DFT results

Within RPBE//r2SCAN+rVV10, the reaction O-Mo(NtBu)2(NMe2)* + H → O-Mo(NtBu)2* + HNMe2 (ligand's removal by a hydrogen atom; following O-H* + Mo(NtBu)2(NMe2)2 → O-Mo(NtBu)2(NMe2)* + HNMe2; the grafted Mo is bonded to one O of the surface) on SiO₂(101) surface (α-cristobalite) bearing 4.9 OH/nm² as single silanols (1.63 nm² supercell) (remark: not checked against measurements; the surface has already gained unpaired spins) is found to have an activation barrier (from the adsorbed state) of 0.16 eV.
The etch step (*Si)2(*SiCl)GeCl + HCl(g) → (*Si)2GeCl2 + *SiHCl (HCl breaking the Ge-Si dimer bond; Ge in place of the reacting Si atom) on Si(100)-(2×1):Cl with one Cl on each dimer atom (1.18 nm² supercell) was studied in RPBE//r2SCAN+rVV10 (remark: r2SCAN+rVV10 missed its lab check on barriers; a lower path may exist), where its activation barrier (from the adsorbed state) equals 2.42 eV, its transition-state energy (relative to the separated reactants) equals 2.45 eV and its reverse barrier equals 1.26 eV.